Calculated properties

transition-state theory on rev-vdW-DF2//r2SCAN+rVV10 predicts that the reaction OH* + Hacac → acac* + H2O (Hacac = acetylacetone (enol)) on SiOCH, modeled as methylated amorphous SiO₂ with 2.8 Si-CH₃ and 1.4 OH per nm² (1.45 nm² cell, gas at 10 Pa) (remark: this method missed its lab check on sticking probabilities; a higher saddle may lie on the way; a lower path may exist; one patch of a glass that a learned potential made; the slab may have a lower form) has a log10 of the net rate per site in s⁻¹, ignoring competing reactions (150 °C) of -9.2, a log10 of the net rate per site in s⁻¹, ignoring competing reactions (250 °C) of -7.7, a log10 of the net rate per site in s⁻¹, ignoring competing reactions (350 °C) of -6.7 and a log10 of the net rate per site in s⁻¹, ignoring competing reactions (450 °C) of -5.9.
r2SCAN gives H interstitial in 2:1:3 (In:Ga:Zn) amorphous In-Ga-Zn oxide (mean over samples, Fermi level at the conduction band minimum, against ½H2) (remark: a learned potential made the glass; not checked against measurements) a formation energy at the most stable site (charge +1) of -1.41 eV and a formation energy at the most stable site (charge -1, counting only the hydride at -1) of 0.83 eV.
PBE0-D3(BJ)/SMD//B3LYP-D4 with no outer waters and a literature proton hydration energy predicts that the aqueous equilibrium C8H6O4 ⇌ C8H5O4⁻ + H⁺ (ligand, in any protonation state: phthalate) (remark: the same calculation in ωB97M-V/SMD missed its lab check; the method's mean absolute error on like measurements is 3.8 log units) has a pKa at 25 °C of 6.0.
optB88-vdW//rev-vdW-DF2 predicts that the reaction Mo((CH3)3CN)2(N(CH3)2)2(NH)* → Mo((CH3)3CN)2(HN(CH3)2)(N(CH3)2)N* on Mo/N-terminated β-Mo2N(001) (remark: the same calculation in rev-vdW-DF2 missed its lab check; further bonds break past the saddle) has an activation barrier from the adsorbed reactant of 0.99 eV.
LDA gives polar orthorhombic (Pca21) Hf0.5Zr0.5O2 with Al on 3.12% of the cation sites, Y on 3.12% of the cation sites and compensating vacancies on 1.56% of the O sites (stress-free, one quasi-random Hf15Zr15AlYO63 cell, single domain, axis 1 the long one and 3 along the polarization as counted from fluorite) (remark: not checked against measurements) an elastic constant C11 of 374 GPa, an elastic constant C22 of 391 GPa, an elastic constant C33 of 386 GPa, an elastic constant C23 of 134 GPa, an elastic constant C13 of 122 GPa and an elastic constant C12 of 153 GPa.
PBEsol gives the Σ29 (423)[11-2] symmetric tilt grain boundary in bcc Nb (remark: the same calculation in r2SCAN missed its lab check) a grain boundary energy of 1.164 J/m².
r2SCAN-D4//ωB97X-D3(BJ) predicts that the gas-phase dissociative electron attachment e⁻ + SnMe3(NSi2H6) → SnMe2(NSi2H6) + CH3⁻ (remark: not checked against measurements) has a thermochemical threshold energy at 0 K of 2.78 eV.
HSE06 on r2SCAN geometries gives an O atom (bonded to 4 In at 2.15 to 2.47 Å) in amorphous oxide with a metal composition of In:Ga:Zn = 2:1:1 (defect-free, quenched sample 7) (remark: such values missed their lab check; a learned potential made the glass) a quadrupole coupling C_Q of ¹⁷O of -1.62 MHz.
PBEsol + harmonic transition-state theory on rescaled r2SCAN geometries and vibrations predicts that interstitial N diffusion in SiTi [Pnma] (in the slowest direction, along [001]) (remark: not checked against measurements) has a log10 of the diffusivity in m²/s (100 °C) of -28.3, a log10 of the diffusivity in m²/s (400 °C) of -18.5, a log10 of the diffusivity in m²/s (800 °C) of -14.0, an activation energy of diffusion (Arrhenius slope at 400 °C) of 1.62 eV and a log10 of the diffusion prefactor D0 in m²/s (400 °C) of -6.4.
r2SCAN+rVV10 gives the reaction C=C + HF → C(F)-CH of one molecule with one C=C bond in amorphous C₉₆H₅₄ (a-C:H, [H] = 36 at.%) (at one 1.35 Å bond picked as typical, with the attacked C bonded to 3 C, and the double bond's other C to 1 H and 2 C at angles of 120° and 124° to the bond, in the product) (remark: the glass is a bond-switching model) a Bader charge of the attacked C of 0.49 e, a Bader charge of the double bond's other C of 0.03 e, a Bader charge of the molecule's F of -0.66 e and a Bader charge of the transferred H of -0.02 e.
transition-state theory on optB88-vdW//r2SCAN+rVV10 gives the reaction O-H* + MoO2Cl2 → O-MoO2Cl* + HCl at a full inhibitor layer of 3-hexyne (bound by hexyne + H* → C6H11*; 2.7 per nm²), less one molecule per cell, on a-MoO₃ surface (4.1 OH nm⁻²) representing the native oxide of molybdenum (1.46 nm² cell, gas at 10 Pa) (remark: not checked against measurements; from a constrained structure, not a true saddle; one patch of a glass that a learned potential made; the products lie above the transition state; with estimated vibrations) a log10 of the net rate per site in s⁻¹, ignoring competing reactions (250 °C) of -0.5, a log10 of the net rate per site in s⁻¹, ignoring competing reactions (400 °C) of -0.6 and a log10 of the net rate per site in s⁻¹, ignoring competing reactions (550 °C) of -0.6.
PBEsol on HSE06 geometries gives a Si dangling bond (backed by two Si and one O) (charge -1; 0.3 Å into the Si from the interface; nearest its centre are Si at 0.0 Å, O at 1.7 Å and Si at 2.4 Å) in a stack of (001)Si/HfO₂ structure (remark: atoms' shifts narrowly missed their lab check; one small model of the interface) an initial-state Hf 4f binding-energy shift caused by the defect (one atom 4.1 Å from the defect's centre) of -0.03 eV and an initial-state O 1s binding-energy shift caused by the defect (one atom 4.1 Å from the defect's centre) of -0.15 eV.
HSE06 on r2SCAN geometries gives an O atom (neighbours Ga at 1.89 Å (which has 4 O), Ga at 1.95 Å (3 O), In at 2.24 Å (6 O), In at 2.32 Å (6 O); 3.28 Å from the defect) at an O vacancy holding one H (charge 0; as H on metal; the missing O was bonded to 2 Ga and 1 Zn; nearest metals Ga at 1.7 Å, Zn at 1.9 Å, Ga at 1.9 Å, Ga at 2.9 Å and Zn at 3.5 Å) in amorphous In-Ga-Zn oxide (In:Ga:Zn = 1:3:2) (remark: a learned potential made the glass; this form is never the stable one in HSE06) a net s spin on the atom (in its PAW sphere) of 0.008 electrons and a net p spin on the atom (in its PAW sphere) of 0.056 electrons.
PBEsol + Boltzmann transport gives hcp Mg [P6₃/mmc] an electron mean free path at 295 K, as ρλ over the phonon-limited resistivity (along a) of 24.7 nm, an electron mean free path at 295 K, as ρλ over the phonon-limited resistivity (along c) of 26.4 nm, a current-weighted electron mean free path at 295 K (along a) of 26.2 nm and a current-weighted electron mean free path at 295 K (along c) of 27.6 nm.
PBE0-D3(BJ)//ωB97X-D3(BJ) predicts that the gas-phase ion-pair formation e⁻ + RuEt → Ru⁻ + C2H5⁺ + e⁻ (remark: not checked against measurements; a species has a lower, rearranged form; an atom's spin-orbit lowering may be too small) has a thermochemical threshold energy at 0 K of 9.44 eV.
ωB97X-D3(BJ) gives an intermediate of the gas-phase insertion AlF3 + SiH2 → Al(SiH2F)F2 (singlet, with both the old and the new bonds) a Al-F distance (bond that the reaction breaks) of 1.99 Å, a Al-F Mayer bond order (bond that the reaction breaks) of 0.40, a Al-Si distance (bond that the reaction forms) of 2.33 Å, a Al-Si Mayer bond order (bond that the reaction forms) of 0.88, a Si-F distance (bond that the reaction forms) of 1.77 Å and a Si-F Mayer bond order (bond that the reaction forms) of 0.66.